Simulation summary

1. amorphous In-Ga-Zn oxide (In:Ga:Zn = 1:2:1), O atom (bonded to 1 In, 1 Ga and 1 Zn; 3.17 Å from the defect) at an O vacancy (charge 0; the missing O was bonded to 1 In and 2 Ga; nearest metals Ga at 1.6 Å, Ga at 1.6 Å, In at 2.9 Å, Ga at 3.1 Å and Zn at 3.1 Å): HSE06 on r2SCAN geometries (remark: such values missed their lab check; a learned potential made the glass) C_Q (e²qQ/h) of ¹⁷O 5.48 MHz
2. a-Si3N4 surface at coverages of 4.3 nm⁻² for NH2 and 4.3 nm⁻² for NH, etch step (*N)2(*NH)Si(OH) + H2O(g) → (*N)(*NH)Si(OH)2 + *NH (H2O breaking the Si-N back bond (to *N)), at the silicon atom that originally has one 1.64 Å Si-O bond and 1.71, 1.79 and 1.86 Å Si-N bonds, losing the 1.86 Å bond, 1.16 nm² per cell: RPBE//r2SCAN+rVV10 (remark: r2SCAN+rVV10 missed its lab check on barriers; a higher saddle may lie on the way; its edge-sharing tetrahedra may be unusually reactive; one patch of a glass that a learned potential made; one site of one small amorphous model; the surface is metastable, as it has a lower form) activation energy from the adsorbed state 1.77 eV, transition-state energy minus the sum of the isolated reactant energies 1.41 eV, activation energy of the reverse reaction 2.72 eV